First-principles data

InP (space group F-43m) doped with 6.1×10²⁰ cm⁻³ Mn occupying 3.12% of the In sublattice, periodic array of neutral dopants, at the undoped r2SCAN+rVV10 lattice, site symmetry -43m, no spin-orbit coupling
functional: r2SCAN
remark: the same calculation in HSE06 missed its lab check
optical band gap widening of the undoped host with the same number of holes in the rigid-band model: 0.324 eV
optical mass m_opt of the pristine host in the rigid-band approximation (RBA) at equivalent hole doping: 0.512 m₀
rigid-band unscreened plasma energy of the pristine host at equal hole density: 1.28 eV

a Ge dangling bond (backed by three Ge) near the interface of SiO2 on Ge(001), 1.1 Å into the Ge from interface 2, total charge 0, reaction: Ge• + HF → Ge-F + H
functional: r2SCAN+rVV10
remark: one path at one site in one model; a route with other bond changes is lower; not checked against measurements
ETS relative to neutral DB + HF(g): 1.64 eV